Simulation summary

AgAuZr<sub>2</sub> [No. 123] by HSE06 hybrid DFT -> computed VBM–CBM gap 0.00 eV
K2PdCdHgCl8 [Cm] by DFT (PBEsol) -> atomic volume 25.3 Å3/atom
MgPd8 [I4/mmm], (110) surface, 11.7 Å film by r2SCAN meta-GGA -> mean density of states in a window of roughly ±0.2 eV centred on E<sub>F</sub> 1.189 states/eV per atom
Ge<sub>5</sub>Si<sub>3</sub>C<sub>6</sub> [No. 8], P<sub>Ge</sub> (site 5 of 5), 1/20 substitution by GFN1-xTB (tight binding) -> mean density of states in a window of roughly ±0.4 eV centred on E<sub>F</sub> 0.180 states/eV per atom
GaZnPdRu [No. 216] by PET-MAD-S 1.6 (machine-learned potential) -> longitudinal sound velocity v<sub>l</sub> (polycrystalline) 5.380 km/s, aggregate shear-wave velocity V<sub>S</sub> 2.926 km/s, Debye temperature Θ<sub>D</sub> from the average sound velocity 407.3 K
Al<sub>4</sub>Ga<sub>4</sub>Mg<sub>5</sub> (110) surface [No. 87], film thickness 7.7 Å by r2SCAN meta-GGA -> computed VBM–CBM gap 0.00 eV
PZO [No. 74], Y<sub>Zr</sub>, 1/6 substitution by r2SCAN meta-GGA -> substitution energy E<sub>sub</sub> 2.45 eV
Al<sub>4</sub>HfSc [No. 216], neutral V<sub>Hf</sub>, 48-atom supercell by r2SCAN meta-GGA -> average outward movement of the atoms coordinating the defect site 0.021 angstrom, largest displacement of a host atom 0.079 angstrom
Bi<sub>3</sub>PdZr<sub>2</sub> [No. 115] by r2SCAN meta-GGA -> mean density of states in a window of roughly ±0.4 eV centred on E<sub>F</sub> 0.545 states/eV per atom
Sn<sub>2</sub>ZrS<sub>5</sub>Se [No. 8] by TASK (remark: doubtful) -> directionally averaged hole effective mass (harmonic mean) 0.462 mₑ
Al<sub>2</sub>Ge<sub>2</sub>O<sub>7</sub> [No. 11], neutral V<sub>Ge</sub> (site 1 of 2), 44-atom supercell, referenced to the pure elements by DFT (PBEsol) -> defect formation energy 8.62 eV
Al<sub>3</sub>IrTa<sub>2</sub> (10-10) surface [No. 194], film thickness 13.3 Å by HSEsol+SOC -> E<sub>vac</sub> − E<sub>F</sub> 4.08 eV
AuAsTe [P-1], neutral H interstitial, 30-atom cell by DFT (PBEsol) -> largest displacement of a host atom 0.741 angstrom
Au<sub>2</sub>La<sub>3</sub> [No. 69] by DFT (PBEsol) -> Debye temperature Θ<sub>D</sub> from the average sound velocity 160.2 K
calcium metaniobate [No. 162] by DFT (PBEsol) -> computed VBM–CBM gap 3.64 eV
rock-salt plutonium monoantimonide (001) surface, film thickness 6.2 Å by HSE06 hybrid DFT -> computed VBM–CBM gap 0.00 eV
YHOSe (110) surface [No. 11], film thickness 12.5 Å by r2SCAN meta-GGA -> E<sub>vac</sub> − E<sub>VBM</sub> 3.92 eV
IrZr<sub>2</sub> [No. 140] by DFT (PBEsol) -> mean density of states in a window of roughly ±0.4 eV centred on E<sub>F</sub> 1.126 states/eV per atom
Co<sub>9</sub>Nb<sub>2</sub>Ta (0001) surface [No. 166], film thickness 6.2 Å by PBEsol+DMFT -> maximum dynamically screened moment of a d shell in the paramagnetic state 0.487 μ_B, maximum short-time (τ = 0) d-shell moment 1.769 μ_B, m*/m<sub>band</sub> 1.736
Nb<sub>2</sub>PtS<sub>6</sub>, neutral V<sub>S</sub> (site 1 of 3) in a sheet, 27-atom supercell by r2SCAN meta-GGA (remark: doubtful) -> E<sub>vac</sub> − E<sub>F</sub> 5.49 eV
Pt5InBi [P4/mmm] by r2SCAN meta-GGA -> mean density of states in a window of roughly ±0.4 eV centred on E<sub>F</sub> 0.361 states/eV per atom
Sc<sub>8</sub>HfGe<sub>3</sub>N<sub>3</sub> [No. 8], long dopant–dopant distance by r2SCAN meta-GGA -> mean density of states in a window of roughly ±0.4 eV centred on E<sub>F</sub> 0.586 states/eV per atom
Y<sub>2</sub>OBr<sub>2</sub> [No. 12] by r2SCAN meta-GGA (remark: doubtful: it includes the strain energy of another functional's geometry) -> E<sub>f</sub> -2.57 eV atom⁻¹
beta-gallium(III) oxide [No. 12], Rh<sub>Ga</sub> (6-fold site), 1/12 substitution by HSE06 hybrid DFT -> computed widest DOS gap near the Fermi level E<sub>F</sub> 3.173 eV, computed energy of the lowest unoccupied state relative to the highest occupied state 3.173 eV; vs measured: undoped Ga2O3 (C2/m): band gap 4.8 eV